{"formula": "Pd₄LiAg₂", "sg": "No. 71", "xc": "PBEsol", "volume per atom [Å3/atom]": 14.9}
{"formula": "Ti₅CrMn₆", "sg": "No. 71", "case": "uniaxial [010] strain of -3%", "xc": "r2SCAN", "d_max from Ti to its first coordination shell [Å]": 2.956, "average transverse strain [%]": 0.739}
{"formula": "Mn₅Ga₂Al", "sg": "No. 139", "xc": "rVV10", "remark": "not the ground state; without LO-TO splitting", "highest phonon wavenumber at q = 0 (without LO–TO splitting) [cm⁻¹]": 363}
{"formula": "bismuth iridate pyrochlore", "case": "ε_biax = +0.75% in the (111) plane", "xc": "WC", "average DOS within approximately ±0.4 eV of the Fermi level [states/eV per atom]": 0.342, "elastic strain energy [meV/atom]": 1.318, "half-trace of the in-plane stress tensor (compression negative) [GPa]": 2.505}
{"formula": "Ga6P2AsSb3", "sg": "P3m1", "xc": "PBEsol", "ΔHf [eV/atom]": -0.17}
{"formula": "BaPd2Zn", "sg": "Pmmn", "xc": "AM05", "calculated band gap Eg [eV]": 0.00}
{"formula": "Rb₂BaSiSe₄", "sg": "No. 121", "xc": "PBEsol+D3", "CBM effective mass [m0]": 0.27}
{"formula": "ReVS₂Se₂", "sg": "No. 187", "case": "constrained to the ZrVS₂Se₂ lattice", "xc": "HSE06", "average DOS within approximately ±0.2 eV of the Fermi level [states/eV per atom]": 0.234, "spin polarisation in the vicinity of the Fermi level [%]": 73.70, "largest local magnetic moment (spin contribution) [μ_B]": 1.542}